First-principles data

According to transition-state theory on r2SCAN+rVV10, the reaction HfI4 → HfI4* (between the inhibitors) at a full inhibitor layer of (dimethylamino)trimethylsilane (bound by SiMe3(NMe2) + H* → SiC3H9* + C2H7N; 2.5 per nm²), less one molecule per cell, on amorphous HfO2 with 6.7 OH/nm² (1.19 nm² cell, gas at 10 Pa) (remark: not checked against measurements; a higher saddle may lie on the way; a lower path may exist; from a constrained structure, not a true saddle; one patch of a glass that a learned potential made; the top may be a constrained point on the way into the layer; with estimated vibrations) has a log10 of the prefactor of the reaction from the adsorbed state in s⁻¹ (250 °C) of 12.8 and a log10 of the rate constant of the reaction from the adsorbed state in s⁻¹ (250 °C) of 3.2.